Computed values

## titanium-doped HfO2, monoclinic P21/c polymorph, 6.25% cation-site doping, fully relaxed Hf30Ti2O64 supercell, one special quasi-random structure
r2SCAN+rVV10 results
remark: not checked against measurements
mean high-frequency relative permittivity: 4.71

## polar orthorhombic (Pca21) ZrO2 with Ca on 3.12% of the cation sites and compensating vacancies on 1.56% of the O sites, fully relaxed Zr31CaO63 supercell, one special quasi-random structure
DFT-PBEsol results
remark: not checked against measurements
mean high-frequency relative permittivity: 5.44

## t-HfO2:Ba (P42/nmc) with 9.38% Ba on the cation sublattice and 4.69% charge-compensating V_O on the O sublattice, fully relaxed Hf29Ba3O61 supercell, one special quasi-random structure
DFT-HSE06 results
remark: not checked against measurements; the tetragonal cell is distorted, and is tetragonal only on average
mean high-frequency relative permittivity: 4.32

## tetragonal (P42/nmc) ZrO2 with La on 18.8% of the cation sites and compensating vacancies on 4.69% of the O sites, stress-free, one quasi-random Zr26La6O61 cell
DFT (LDA) results
remark: not checked against measurements; the tetragonal cell is distorted, and is tetragonal only on average; nearer to cubic than to tetragonal
mean high-frequency relative permittivity: 5.36